DFT results

When Ni3Sn2Sb2 (#12) is calculated with LDA, the atomic volume is 17.3 Å³/atom.